Simulation summary

orthorhombic Hf0.5Zr0.5O2(100) on amorphous SiO2, O vacancy (charge 0; 5.9 Å into the orthorhombic Hf0.5Zr0.5O2 from the interface; nearest its centre are Zr at 2.0 Å, Zr at 2.1 Å and Hf at 2.1 Å) in a stack / PBEsol on HSE06 geometries (remark: atoms' shifts narrowly missed their lab check; one small model of the interface; the alloy is an ordered stand-in) / initial-state O 1s binding-energy shift caused by the defect (mean over 2 atoms 2.8 Å from the defect's centre): 0.04 eV / initial-state O 1s binding-energy shift caused by the defect (mean over 2 atoms 2.9 Å from the defect's centre): 0.09 eV / initial-state O 1s binding-energy shift caused by the defect (mean over 2 atoms 3.0 Å from the defect's centre): 0.02 eV / initial-state O 1s binding-energy shift caused by the defect (one atom 3.1 Å from the defect's centre): 0.00 eV / initial-state Hf 4f binding-energy shift caused by the defect (one atom 3.3 Å from the defect's centre): -0.02 eV / initial-state O 1s binding-energy shift caused by the defect (one atom 3.4 Å from the defect's centre): 0.02 eV
GaN(10-10), with one NH2 on each top Ga and one H on each top N, after adsorbing 8.1 HF per nm², 0.99 nm² cell / r²SCAN+rVV10 (remark: from a provisional projection) / mean ICOHP of the intact back bonds to N before the modification (surface Ga bonded to 2 F of the added atoms): -5.46 eV / mean ICOHP of the intact back bonds to N after the modification (surface Ga bonded to 2 F of the added atoms): -5.35 eV
cubic GaSb (gallium antimonide) [F-43m, No. 216], compression ∥ [100], all other σij = 0 / r²SCAN / transverse strain (along [010], at 0.8% compressive strain): 0.2 % / transverse strain (along [010], at 2% compressive strain): 0.6 % / transverse strain (along [010], at 4% compressive strain): 1.3 % / transverse strain (along [010], at 6% compressive strain): 2.0 % / transverse strain (along [010], at 8% compressive strain): 2.8 % / transverse strain (along [010], at 10% compressive strain): 3.6 %
reaction Ir(EtCp)(chd)* → Ir(cyclo[C(CHCH3)CHCHCHCH])(chd)* + H* on Ir(211) precovered with 5.5 H per nm², 1.82 nm² cell, chd: 1,3-cyclohexadiene / rev-vdW-DF2 (remark: this method missed its lab check on clean surfaces' barriers) / energy of the transition state relative to the gas-phase reactant: -2.83 eV
polar orthorhombic (Pca21) ZrO2 with Pr on 6.25% of the cation sites and compensating vacancies on 1.56% of the O sites, stress-free, one quasi-random Zr30Pr2O63 cell, uniform polarization reversal with the polar and spacer layers swapping roles / r²SCAN+rVV10 (remark: not checked against measurements) / switching barrier: 35.3 meV per formula unit / energy of the reversed state relative to the start, with the dopants left in place: 23.7 meV per formula unit / spontaneous polarization (half the charge switched along c): 46.1 μC/cm²
tetragonal P4mm BaTiO₃(001) ferroelectric capacitor with Pt(001) electrodes under short-circuit boundary conditions, 25 cation planes thick, BaO-terminated, fcc Pt electrodes strained to the film, abrupt single-domain model / PBEsol with a finer k-mesh on r²SCAN+rVV10 geometries (remark: the same calculation in HSE06 missed its lab check) / electron barrier (interface that the polarization points away from): 0.46 eV / electron barrier (interface that the polarization points toward): 0.94 eV / hole barrier (interface that the polarization points away from): 1.37 eV / hole barrier (interface that the polarization points toward): 0.89 eV
the reaction RuCl2(CO)3* → RuCl(CO)3* + Cl* on Al-terminated RuAl(100) precovered with 13.0 H per nm², 1.07 nm² cell / rev-vdW-DF2 (remark: this method missed its lab check on clean surfaces' barriers; the layer rearranges into a higher form than its reference, and a lower one may exist; it may split as it lands) / activation barrier from the adsorbed reactant: 0.27 eV
rearranged form of bare β-Ga2O3(010), then modified (O replaced by 2 F: 0.7 per nm²), recoil ejection of GaF from the surface, kick along the outward normal to the group GaF as a whole with ligands that it shared with its neighbours, which has 3 Ga-O and 1 F-Ga bonds to the surface and whose Ga lies 0.53 Å below the highest atom, 1.37 nm² cell at 0 K / r²SCAN / mean length of its Ga-O bonds to the surface (before the kick): 1.82 Å / length of its F-Ga bond to the surface (before the kick): 1.90 Å / Ga-F bond length within the group (before the kick): 2.10 Å / total Bader charge of the group (before the kick): 1.14 e / Bader charge of the kicked Ga (before the kick): 1.88 e / mean Bader charge of the Ga bonded to it (before the kick): 1.98 e
amorphous mixed oxide of indium, gallium and zinc in the atomic proportions 1:3:2, O atom (bonded to 2 Ga and 1 Zn; 2.69 Å from the defect) at an O vacancy holding one H (charge +1; as H on metal; the missing O was bonded to 2 Ga and 2 Zn; nearest metals Zn at 1.7 Å, Ga at 1.9 Å, Ga at 2.3 Å, Zn at 2.4 Å and Ga at 3.4 Å) / LAK on r²SCAN geometries (remark: such values missed their lab check; a learned potential made the glass) / quadrupole coupling C_Q of ¹⁷O: 4.09 MHz
BN [F-43m], Sb migration by the interstitial mechanism, path: the lowest for long-range travel, charge +3 / r²SCAN (remark: depends on the cell's size; a rival form or path lies close; not checked against measurements) / migration volume (positive if pressure raises the barrier): 6.5 Å³ / slope of the migration barrier with tensile biaxial strain in the (001) plane (minimum over orientations): -619 meV/% / slope of the migration barrier with tensile biaxial strain in the (001) plane (maximum over orientations): 145 meV/% / slope of the migration barrier with tensile strain under uniaxial stress along [110] (minimum over orientations): -439 meV/% / slope of the migration barrier with tensile strain under uniaxial stress along [110] (maximum over orientations): 85 meV/%
hexagonal lanthanum oxide, lanthanum-site zinc, charge -2, spin 1/2, about Cs symmetry, nucleus: La with 7 O at 2.39 to 2.73 Å, 5.54 Å from the atom with the most spin / HSE (remark: this charge is never the stable one) / net spin on the atom (in its Voronoi cell): 0.003 electrons / net d spin on the atom (in its PAW sphere): 0.001 electrons / net f spin on the atom (in its PAW sphere): 0.001 electrons
Cu3Al [Pmmn], free-standing 1.26 nm thick (100) film, with the a axis shorter than b, 6 atomic layers, 300 K, current along [010] / PBEsol on rescaled r²SCAN geometries (remark: not checked against measurements) / ballistic conductance per width: 14.3 G₀/nm / ballistic conductance per cross-sectional area: 0.886 ×10¹⁵ S/m² / ratio to the bulk's ballistic conductance per area: 0.922 / ratio to the bulk's conductivity (at the same constant relaxation time): 0.776
Rh(100) + 13.9 H/nm² (adsorbed on the bare surface), in-plane supercell area: 1.15 nm2 / r²SCAN+rVV10 (remark: its electronic state is in doubt; r2SCAN+rVV10's magnetism here may be an artefact) / mean Bader charge (added H bonded to 2 Rh): -0.14 e / mean H-Rh bond length (added H bonded to 2 Rh): 1.747 Å
Co(0001) (clean surface), F atom (in CF; bonded to C) of reacted CF2 (split into CF (on Co) and F (on Co)), surface coverage 1.19 nm⁻² / r²SCAN ΔSCF on r²SCAN+rVV10 geometries (remark: not checked against measurements; other products may be lower) / core-level F 1s binding-energy shift (relative to F bonded to C in gaseous CF2, after adding the adsorbate-free surface's work function): -4.59 eV / initial-state part of the F 1s shift (relative to F bonded to C in gaseous CF2, after adding the adsorbate-free surface's work function): -0.54 eV / final-state (screening) part of the F 1s shift (relative to F bonded to C in gaseous CF2, after adding the adsorbate-free surface's work function): -4.05 eV
low-density a-InGaZnO₄ model with ρ = 5.24 g·cm⁻³, metal atom (of those within 4 Å) whose 1s level changes most at an O vacancy (charge +2) / r²SCAN (remark: such values missed their lab check; a learned potential made the glass; some sites include a lasting rearrangement of the glass) / size of the quadrupole coupling C_Q of ⁷¹Ga (mean over 8 sites where that is Ga): 32.2 MHz / size of the quadrupole coupling C_Q of ⁷¹Ga (lowest of 8 sites where that is Ga): 6.5 MHz / size of the quadrupole coupling C_Q of ⁷¹Ga (highest of 8 sites where that is Ga): 61.9 MHz / scatter (1σ) of the size of the quadrupole coupling C_Q of ⁷¹Ga (over 8 sites where that is Ga): 19.8 MHz
gas-phase dissociative electron attachment e⁻ + SnCpCl3 → SnCpCl2⁻ + Cl / ωB97M-V//ωB97X-D3(BJ) (remark: not checked against measurements) / thermochemical threshold energy at 0 K: -0.11 eV
NH₂- and NH-covered beta-phase Si₃N₄(0001) (6.0 and 6.0 per nm², respectively), C atom (in a molecule with no bond to the surface; bonded to H, C and 2 Co) of intact adsorbed dicobalt hexacarbonyl tert-butylacetylene, surface coverage 0.67 nm⁻² / r²SCAN ΔSCF on r²SCAN+rVV10 geometries (remark: its lab check passed, but had no case like this; less sure, as electrons probably drifted into a level that the hole pulls down) / core-level C 1s binding energy (from the vacuum level of the adsorbate-free surface, calibrated to one measured line): 289.04 eV
amorphous mixed oxide of indium, gallium and zinc in the atomic proportions 2:1:2, O atom (bonded to 2 In and 2 Ga; 3.93 Å from the defect) at interstitial H (charge -1; as a hydroxyl; nearest metals Zn at 2.4 Å, Zn at 2.5 Å, In at 2.7 Å, In at 2.9 Å and In at 3.0 Å) / r²SCAN (remark: such values missed their lab check; a learned potential made the glass; it may ionize in a larger cell; metals trap two of the electrons, and in HSE06 such forms are almost never as stable as charge +1; includes a lasting rearrangement of the glass) / quadrupole coupling C_Q of ¹⁷O: -3.68 MHz / field-gradient asymmetry η: 0.76
Al(CH₃)₂Cl* → Al(CH₃)Cl* + CH₃* on the (001) face of θ-CuAl₂, Al-terminated, with 2.2 hfac nm⁻² preadsorbed, 1.83 nm² cell, hfac: hexafluoroacetylacetonate / optB88-vdW//rev-vdW-DF2 (remark: the same calculation in rev-vdW-DF2 missed its lab check on clean surfaces' barriers; the layer has a lower arrangement that the search missed; counts from the reactant's rearranged layer; the top may be too high, as its layer is in a higher form than the reactant's; the search may have missed a lower arrangement of the layer) / energy of the transition state relative to the gas-phase reactant: -0.51 eV
bixbyite indium oxide [Ia-3, No. 206], pair made of a fluorine interstitial and indium-site gallium, charge 0, spin 1/2, on the In site with 6 O at a mean 2.18 Å, about C1 symmetry, nucleus: In with 1 F at 2.14 Å and 6 O at 2.15 to 2.27 Å, 2.24 Å from the atom with the most spin / PBEsol on HSE06 geometries / quadrupole coupling eQVzz/h of ¹¹⁵In: -96.5 MHz / net spin on the atom (in its Voronoi cell): -0.003 electrons
Sb in place of one Si atom in the top plane of the Ni/Si-terminated NiSi(010) surface, axes b < a < c / RPBE on rescaled rev-vdW-DF2 geometries (remark: the same calculation in rev-vdW-DF2 missed its lab check on pure metals) / substitution energy (Sb taken from gaseous SbH3 minus 3/2 H2, Si returned to solid Si): -1.59 eV / segregation energy (from the like site 5.0 Å deep, negative if this site is favored): -2.14 eV
a-SiO₂ with an areal fluorine density of 4.1×10¹⁴ cm⁻², ligand transfer F* + Si(CH3)3(NMe2) → NMe2* + SiF(CH3)3, which hands NMe2 to a top Si atom (originally bonded to 3 O and 1 F), in-plane supercell area: 1.45 nm2 / r²SCAN+rVV10 (remark: one patch of a glass that a learned potential made; the surface is metastable, as it has a lower form) / Bader charge of the reacting F atom at the transition state: -0.89 e / Bader charge of the reacting N atom at the transition state: -1.54 e
Ga_Si near the SiO₂/GaN polar-face interfaces, 5.9 Å from the Ga-face GaN (0001) interface (interface 1) into the amorphous SiO₂, bonded to 4 O / HSE (remark: one site in one model; shallow levels aren't counted) / stable charge with the Fermi level at the VBM of GaN: 0.00 e / stable charge with the Fermi level at the CBM of GaN: -1 e
sapphire (alumina), pair made of aluminum-site gallium and oxygen-site chlorine, charge +2, spin 1/2, about C1 symmetry, nucleus: Al with 6 O at 1.81 to 2.02 Å, 1.86 Å from the atom with the most spin / DD-PBE0 on HSE06 geometries (remark: the sign means little, as η is near 1) / quadrupole coupling eQVzz/h of ²⁷Al: -3.23 MHz